Computed values

Calculations on a bilayer of GaSe-type GaInSe2 (Se-Ga-In-Se from the bottom) on ZrSe2 in AbC BccB stacking (sites lettered from the bottom, anions in capitals, strained to a common lattice) with optB86b-vdW (remark: not checked against measurements; sensitive to the choice of valence shells) yield an energy relative to AbC AbbA stacking of 23.28 meV per unit cell and a d_int (distance between the layers' facing atomic planes) of 3.175 angstrom.
With DFT-LDA, we obtain for a bilayer of GaSe-type GaInSe2 (Se-Ga-In-Se from the bottom) on SnSe2 midway between AbC AbbA and AbC BccB stacking (sites lettered from the bottom, anions in capitals, strained to a common lattice) (remark: not checked against measurements) an energy relative to AbC AbbA stacking of 27.24 meV per unit cell, a d_int (distance between the layers' facing atomic planes) of 3.054 angstrom and an electrostatic potential jump from the vacuum below to the vacuum above of -137.9 mV.
With DFT-LDA, we obtain for a bilayer of GaSe-type Ga2SSe (S-Ga-Ga-Se from the bottom) on HfS2 midway between AbC AbbA and AbC BccB stacking (sites lettered from the bottom, anions in capitals, strained to a common lattice) (remark: not checked against measurements) an energy relative to AbC AbbA stacking of 24.24 meV per unit cell, a d_int (distance between the layers' facing atomic planes) of 3.040 angstrom and an electrostatic potential jump from the vacuum below to the vacuum above of 265.1 mV.